According to transition-state theory with Eckart tunneling on ωB97M-V//ωB97X-D3(BJ), the reaction of SiH3Br with H2 to form SiH4 and HBr in the gas phase (remark: this method missed its lab check on rates) has a log10 of the reaction probability per collision (100 °C, high-pressure limit) of -34.0, a log10 of the reaction probability per collision (200 °C, high-pressure limit) of -27.4, a log10 of the reaction probability per collision (300 °C, high-pressure limit) of -23.1 and a log10 of the reaction probability per collision (400 °C, high-pressure limit) of -20.1.